Calculated properties

When Ca2Pt2P (C2/c) is calculated with r2SCAN meta-GGA, the electric field gradient Vzz at Ca is -3.17 ×10²¹ V/m², the electric field gradient asymmetry η at the calcium nucleus is 0.89, the magnitude of the Ca quadrupole coupling constant is 3.13 MHz, the highest Ca NQR frequency is 0.614 MHz, the electric field gradient Vzz at P is 3.52 ×10²¹ V/m² and the electric field gradient asymmetry η at the phosphorus nucleus is 0.76. When TlCu(SeO4)(OH) (P21/m) is calculated with r²SCAN+U, the electric field gradient Vzz at H is 3.97 ×10²¹ V/m², the electric field gradient asymmetry η at the hydrogen nucleus is 0.03, the magnitude of the H quadrupole coupling constant is 0.275 MHz, the highest H NQR frequency is 0.208 MHz, the electric field gradient Vzz at Se is 6.92 ×10²¹ V/m² and the electric field gradient asymmetry η at the selenium nucleus is 0.31. We ran r2SCAN meta-GGA on tetragonal Co2Ni4Ga2C (P4/mmm, No. 123) and found that its electric field gradient Vzz at Co is 0.73 ×10²¹ V/m², its electric field gradient asymmetry η at the cobalt nucleus is 0.85, its magnitude of the Co quadrupole coupling constant is 7.43 MHz, its highest Co NQR frequency is 1.47 MHz, its electric field gradient Vzz at Ga is -0.54 ×10²¹ V/m² and its electric field gradient asymmetry η at the gallium nucleus is 0.53. We ran r2SCAN meta-GGA on ScTi3 (Pmmn) and found that its electric field gradient Vzz at Sc is 1.94 ×10²¹ V/m², its electric field gradient asymmetry η at the scandium nucleus is 0.00, its magnitude of the Sc quadrupole coupling constant is 10.3 MHz and its highest Sc NQR frequency is 2.22 MHz. We ran r²SCAN+rVV10 on monoclinic TlAgZrTeSeS (P21/m, No. 11) and found that its electric field gradient Vzz at S is -1.72 ×10²¹ V/m², its electric field gradient asymmetry η at the sulfur nucleus is 0.43, its magnitude of the S quadrupole coupling constant is 2.89 MHz and its highest S NQR frequency is 1.49 MHz. When α-PbNi(SeO3)2 is calculated with r²SCAN+U, the electric field gradient Vzz at Pb is 7.50 ×10²¹ V/m², the electric field gradient asymmetry η at the lead nucleus is 0.02, the electric field gradient Vzz at Ni is -2.13 ×10²¹ V/m², the electric field gradient asymmetry η at the nickel nucleus is 0.17, the magnitude of the Ni quadrupole coupling constant is 8.35 MHz and the highest Ni NQR frequency is 4.20 MHz. We ran r2SCAN meta-GGA on tetragonal YAlGe (I4/mmm, No. 139) and found that its electric field gradient Vzz at Y is 1.31 ×10²¹ V/m², its electric field gradient asymmetry η at the yttrium nucleus is 0.00, its electric field gradient Vzz at Al is 1.62 ×10²¹ V/m², its electric field gradient asymmetry η at the aluminum nucleus is 0.71, its magnitude of the Al quadrupole coupling constant is 5.76 MHz and its highest Al NQR frequency is 1.60 MHz. We ran r2SCAN meta-GGA on monoclinic BaMg3Zn2 (C2/m, No. 12) and found that its electric field gradient Vzz at Ba is 4.08 ×10²¹ V/m², its electric field gradient asymmetry η at the barium nucleus is 0.85, its magnitude of the Ba quadrupole coupling constant is 23.3 MHz and its highest Ba NQR frequency is 13.0 MHz. We ran r²SCAN+U on Ba2FeMoO6 (Immm) and found that its electric field gradient Vzz at Mo is -1.75 ×10²¹ V/m², its electric field gradient asymmetry η at the molybdenum nucleus is 0.64, its magnitude of the Mo quadrupole coupling constant is 0.930 MHz and its highest Mo NQR frequency is 0.261 MHz. We ran r2SCAN meta-GGA on hexagonal Hf4Zr3 (P63/m, No. 176) and found that its electric field gradient Vzz at Zr is 5.26 ×10²¹ V/m², its electric field gradient asymmetry η at the zirconium nucleus is 0.13, its magnitude of the Zr quadrupole coupling constant is 22.4 MHz and its highest Zr NQR frequency is 6.70 MHz. When triclinic Sr4CoIr3O12 (P-1, No. 2) is calculated with r²SCAN+U, the electric field gradient Vzz at Co is 9.32 ×10²¹ V/m², the electric field gradient asymmetry η at the cobalt nucleus is 0.56, the magnitude of the Co quadrupole coupling constant is 94.6 MHz and the highest Co NQR frequency is 19.6 MHz. We ran r²SCAN+rVV10 on tetragonal BiAl2Te4 (P4/nnc, No. 126) and found that its electric field gradient Vzz at Bi is -63.4 ×10²¹ V/m², its electric field gradient asymmetry η at the bismuth nucleus is 0.00, its magnitude of the Bi quadrupole coupling constant is 647 MHz, its highest Bi NQR frequency is 108 MHz, its electric field gradient Vzz at Te is -12.8 ×10²¹ V/m² and its electric field gradient asymmetry η at the tellurium nucleus is 0.27. We ran r²SCAN+U on monoclinic Li2FeV(PO4)2 (P21/m, No. 11) and found that its electric field gradient Vzz at Fe is 17.3 ×10²¹ V/m², its electric field gradient asymmetry η at the iron nucleus is 0.36, its electric field gradient Vzz at V is 1.23 ×10²¹ V/m², its electric field gradient asymmetry η at the vanadium nucleus is 0.82, its magnitude of the V quadrupole coupling constant is 1.54 MHz and its highest V NQR frequency is 0.307 MHz. We ran r²SCAN+U on trigonal CoRhAsO6 (P-31c, No. 163) and found that its electric field gradient Vzz at As is 2.66 ×10²¹ V/m², its electric field gradient asymmetry η at the arsenic nucleus is 0.00, its magnitude of the As quadrupole coupling constant is 20.0 MHz, its highest As NQR frequency is 9.98 MHz, its electric field gradient Vzz at O is -8.37 ×10²¹ V/m² and its electric field gradient asymmetry η at the oxygen nucleus is 0.53. We ran r2SCAN meta-GGA on Hf9Re4B (P63/mmc) and found that its electric field gradient Vzz at B is -0.79 ×10²¹ V/m², its electric field gradient asymmetry η at the boron nucleus is 0.00, its magnitude of the B quadrupole coupling constant is 0.777 MHz and its highest B NQR frequency is 0.389 MHz. When C13H19NO7 (P21) is calculated with r²SCAN+rVV10, the electric field gradient Vzz at N is -5.39 ×10²¹ V/m², the electric field gradient asymmetry η at the nitrogen nucleus is 0.08, the magnitude of the N quadrupole coupling constant is 2.66 MHz and the highest N NQR frequency is 2.05 MHz.